Simulation summary

With r2SCAN+SOC, we obtain for an Al atom occupying a B lattice site (Al_B) in SrIr2B2 in Fddd, No. 70 (substituted fraction x = 1/12) (remark: doubtful: it includes the strain energy of another functional's geometry) a substitutional energy of 0.70 eV.

With DFT (PBEsol), we obtain for the (110) face of Zr3Ag5 in P4/mmm, No. 123 (slab thickness = 7.1 Å) a WF of 4.21 eV.